| Crystal | Case | Functional | Remark | In 3d binding energy relative to the average for indium in the defect-free film [eV] |
|---|---|---|---|---|
| amorphous InGaZnO4 of low density (5.53 g/cm³) | In atom (with a share of the trapped electrons; neighbours O at 2.18, 2.20, 2.22 and 2.25 Å; nearest metal In at 2.80 Å; 2.76 Å from the defect) at interstitial H (charge -1; as a hydroxyl; nearest metals Ga at 2.4 Å, In at 2.6 Å, In at 2.8 Å, Ga at 2.8 Å and In at 2.8 Å) | HSE06 ΔSCF on r2SCAN geometries | not checked against measurements; a learned potential made the glass; the structure isn't a minimum in HSE06; metals trap two of the electrons, and in HSE06 such forms are almost never as stable as charge +1; includes a lasting rearrangement of the glass; without the cell's charged background, about 0.2 eV higher per unit of positive charge | 0.04 |